DFT results

* RbYS2 (R3m): DD-r2SCANH with spin-orbit coupling difference between the lowest direct and fundamental band gaps (E_dir − Eg) in DD-r2SCANH 0.70 eV
* RbCaBr3 (Pnma): DD-r2SCANH with spin-orbit coupling difference between the lowest direct and fundamental band gaps (E_dir − Eg) in DD-r2SCANH 0.00 eV
* ZnGaSbTe (R3m): DD-r2SCANH with spin-orbit coupling difference between the lowest direct and fundamental band gaps (E_dir − Eg) in DD-r2SCANH 0.00 eV
* LiLuSiO4 (I-4): DD-r2SCANH with spin-orbit coupling difference between the lowest direct and fundamental band gaps (E_dir − Eg) in DD-r2SCANH 0.25 eV
* BeV2SiO8 (C2): DD-r2SCANH difference between the lowest direct and fundamental band gaps (E_dir − Eg) in DD-r2SCANH 0.07 eV
* thenardite (Na2SO4) (Fddd): DD-r2SCANH difference between the lowest direct and fundamental band gaps (E_dir − Eg) in DD-r2SCANH 0.03 eV
* Sr3CeS7 (Imm2): DD-r2SCANH with spin-orbit coupling difference between the lowest direct and fundamental band gaps (E_dir − Eg) in DD-r2SCANH 0.08 eV
* Al2Si2O5(OH)4 (P1): DD-r2SCANH difference between the lowest direct and fundamental band gaps (E_dir − Eg) in DD-r2SCANH 0.09 eV
* Ba2YAsO6 (Fm-3m): DD-r2SCANH with spin-orbit coupling difference between the lowest direct and fundamental band gaps (E_dir − Eg) in DD-r2SCANH 0.06 eV
* K3P7S19 (P21): DD-r2SCANH difference between the lowest direct and fundamental band gaps (E_dir − Eg) in DD-r2SCANH 0.21 eV
* Cs3ICl2 (P4/mmm): DD-r2SCANH with spin-orbit coupling difference between the lowest direct and fundamental band gaps (E_dir − Eg) in DD-r2SCANH 0.00 eV
* marcasite-type FeP2 (Pnnm): DD-r2SCANH difference between the lowest direct and fundamental band gaps (E_dir − Eg) in DD-r2SCANH 0.24 eV